Compound & Symmetry & Functional & Result \\
\hline
N2 S3 Sc4 & C2/m, No. 12 & r²SCAN shifted to the HSE06 gap & theoretical energy difference ΔE (absorption onset minus band gap) 0.61 eV; threshold energy for direct absorption of 10 per micrometer 3.46 eV; direct absorption coefficient at 589 nm 0.00 per μm; ideal solar conversion efficiency of a 0.5 micron thick PV cell without phonon-assisted absorption 6.1 % \\
Br3 Cd1 Tl1 & Pnma, No. 62 & r²SCAN+rVV10 & ⟨q_Bader⟩(Tl) 0.71 e; ⟨q_Bader⟩(Cd) 1.08 e; ⟨q_Bader⟩(Br) -0.60 e \\
Ba3 Bi2 O9 Te1 & P-3c1, No. 165 & r2SCAN meta-GGA & band-gap shift per unit pressure -23.7 meV/GPa; theoretical derivative of the band gap with respect to ln V 2.44 eV; theoretical derivative of the smallest direct gap with respect to ln V 1.71 eV; hydrostatic bulk modulus 103 GPa \\
P2 Rh2 Y1 & P4/nmm, No. 129 & r2SCAN meta-GGA & imaginary part of the interband dielectric function at 3 eV 14; imaginary part of the interband dielectric function at 5 eV 7.7 \\